At the r2SCAN molecular dynamics level, one impact of a neutral 25 eV Ar atom on hydroxylated monoclinic HfO2(-111), 2.3 terminal and 2.3 bridging OH groups per square nanometre (incident along the normal, aimed at a point 0.1 Å from the highest Hf atom, on a line that passes 1.78 Å from O 0.7 Å below the top and 0.10 Å from Hf 1.7 Å below the top, slab at 0 K, depths below the host's highest atom, negative above it) (remark: the total energy wasn't well conserved; one trajectory, not a mean) shows a gain in potential energy (at 1.2 fs) of -0.03 eV, a gain in potential energy (at 7.1 fs) of -0.04 eV, a gain in potential energy (at 13 fs) of 0.10 eV, a gain in potential energy (at 18.9 fs) of 1.13 eV, a gain in potential energy (at 26.2 fs) of 11.03 eV and a gain in potential energy (at 30.2 fs) of 20.35 eV.

According to DFT-PBEsol, the band of the antisymmetric N-C stretch of CH3 bonded to N (3 modes per cell) at the reacting site after the step S-H* + Hf(NMe2)4 → S-Hf(NMe2)3* + HNMe2 on fully passivated Ge(100)-2×1 with one SH on each dimer atom along one side of the row and one H on each along the other (computational cell 1.3 nm² in area) (remark: not checked against measurements; the product may have lower forms; rough, from few k-points) has an infrared intensity (per cell, summed over both in-plane directions) of 100 km/mol.

According to LAK on r2SCAN geometries, an O atom (bonded to 2 Ga and 2 Zn; 3.50 Å from the defect) at an O vacancy with one H 2.9 Å away (charge -1; as H on metal; the missing O was bonded to 1 Ga and 3 Zn; the metals nearest to the vacant site are Zn at 1.7 Å, Ga at 1.7 Å, Zn at 1.7 Å, Zn at 2.6 Å and Zn at 2.9 Å) in amorphous phase of In-Ga-Zn-O with 1:3:6 cation stoichiometry (remark: such values missed their lab check; a learned potential made the glass; metals trap two of the electrons, and in HSE06 such forms are almost never as stable as charge +1) has a quadrupole coupling C_Q of ¹⁷O of 1.77 MHz.

According to r2SCAN+rVV10, the band of the Si-H stretch of SiH bonded to three Si (2 modes per cell) beside the reacting site before the step Si2H6(g) → SiH3* + SiH3* (at two bonded surface atoms (bare Ge and bare Ge)) on otherwise H-terminated Si(110) (computational cell 1.3 nm² in area) has a mean length of the stretching bonds of 1.496 Å and a Cartesian force constant between the bond's two atoms (along the bond) of 15.7 eV/Å².